free pair of neutral sodium and phosphorus atoms, lowest electronic state found, relative to the separated-atom limit | scalar-relativistic ωB97M-V (remark: not checked against measurements) | interatomic potential at 0.35 Å: 1090.1 eV | interatomic potential at 0.4 Å: 795.0 eV | interatomic potential at 0.45 Å: 605.0 eV | interatomic potential at 0.5 Å: 476.1 eV | interatomic potential at 0.6 Å: 278.3 eV | interatomic potential at 0.7 Å: 160.8 eV
amorphous InGaZnO_x (In/Ga/Zn molar ratio 1/2/1), Ga atom (bonded to 4 O; 2.28 Å from the defect) at interstitial H (charge -1; as a hydroxyl; nearest metals Ga at 2.3 Å, In at 2.5 Å, Ga at 2.6 Å, In at 2.8 Å and Ga at 2.9 Å) | DFT-r2SCAN (remark: such values missed their lab check; a learned potential made the glass; it may ionize in a larger cell; metals trap two of the electrons, and in HSE06 such forms are almost never as stable as charge +1; includes a lasting rearrangement of the glass) | quadrupole interaction constant C_Q of the ⁷¹Ga nucleus: -22.1 MHz | quadrupolar asymmetry parameter ηQ: 0.41
intermetallic Mo₃Al₈ (space group C2/m) | r²SCAN+rVV10//rev-vdW-DF2 | formation enthalpy: -0.37 eV/atom
cubic indium sesquioxide, point defect Y_In, lowest formation energy configuration for each q | DD-r²SCAN (remark: not checked against measurements) | algebraically smallest eigenvalue of Pij, the elastic dipole tensor, in the 0 charge state (positive if the crystal expands): 4.2 eV | middle principal value of the elastic dipole tensor Pij at q = 0 (positive = expands the crystal): 6.0 eV | P1 in the 0 charge state (elastic dipole principal values ordered P1 ≥ P2 ≥ P3, positive for dilatation of the crystal): 6.8 eV
gas-phase ion-pair formation e⁻ + IrCp(py) → Ir(py)⁺ + Cp⁻ + e⁻, py: pyridine | ωB97M-V//ωB97X-D3(BJ) (remark: not checked against measurements) | thermodynamic threshold (T = 0 K): 9.69 eV
gas-phase reaction Ti(NHEt)(NMe2)3 → Ti(NH2)(NMe2)3 + C2H4 | PBE0-D3(BJ) (remark: not checked against measurements) | one-step enthalpic barrier at 298 K: 263.0 kJ mol⁻¹ | activation entropy ΔS‡ at T = 298 K and p = 1 bar for a single step: -9 J/(mol K)
intermetallic Na₃Hg₂ (space group P4₂/mnm), r2SCAN-optimized geometry | DFT-r2SCAN | (ρ₀λ)_a, constant mean free path: 35.1 ×10⁻¹⁶ Ω m² | ρλ along the c axis at constant λ: 17.4 ×10⁻¹⁶ Ω m² | resistivity-mean free path product ρλ in the constant-λ approximation (from the orientationally averaged conductivity): 26.2 ×10⁻¹⁶ Ω m²
Ru (ruthenium metal) (space group P6₃/mmc), relaxed [21̄1̄0] tensile loading at a fixed hydrostatic pressure of 4 GPa, with the pressurized crystal as the stress and strain reference | DFT-r2SCAN | transverse strain along [0001] at 1% tensile strain: -0.2 % | transverse strain along [0001] at 2.5% tensile strain: -0.5 % | transverse strain along [0001] at 5% tensile strain: -1.0 % | transverse strain along [0001] at 7.5% tensile strain: -1.6 % | transverse strain along [0001] at 10% tensile strain: -2.2 % | transverse strain along [0001] at 12.5% tensile strain: -2.9 %
wurtzite beryllia, point defect F_O | G0W0 from r²SCAN + r²SCAN relaxation energies (remark: the carriers may be the host's own; the host's gap may be too narrow; the carriers probably lie mostly on the host's atoms; not converged with the cell's size; not checked against measurements) | (+1/-1) charge transition level above the VBM: 8.88 eV
EtSH adsorbed on bare Si(100), with buckled dimers (p(2×2)), molecular adsorption, coverage 0.85 nm⁻² | HSE06-D3//r²SCAN+rVV10 (remark: the same calculation in r2SCAN+rVV10 missed its lab check; at best metastable, as a reacted form is lower in r2SCAN+rVV10) | adsorption energy E_ads (negative = exothermic): -1.53 eV
amorphous InGaZnO₄ generated with a cooling rate of 3 K/ps, O atom (of a hydroxyl; neighbours Ga at 1.95 Å (which has 5 O), In at 2.14 Å (6 O); H at 0.982 Å; 0.98 Å from the defect) at interstitial H (charge +1; as a hydroxyl; nearest metals Ga at 2.3 Å, Ga at 2.7 Å, In at 2.8 Å, Zn at 2.9 Å and In at 3.0 Å), smeared by 1 eV, energy axis anchored to the peak position measured for ZnO | LAK with a full core hole on r²SCAN geometries (remark: not checked against measurements; a learned potential made the glass; includes a lasting rearrangement of the glass) | O K-edge σ_abs at peak 1 of 2: 0.83 Mb | oxygen K-edge photoabsorption cross section at peak 2 of 2: 1.37 Mb
OH-bearing a-SiO₂ + 2.8 HF(ads)/nm² in a rearranged geometry, reaction HF(g) → HF(surface, split or whole), 1.45 nm² supercell | r²SCAN+rVV10 (remark: not checked against measurements; a rebuilt layer, which a real surface needn't reach; one patch of a glass that a learned potential made) | average reaction energy from zero to this coverage: -1.02 eV | average reaction energy from 1.4 per nm² to this coverage: -0.99 eV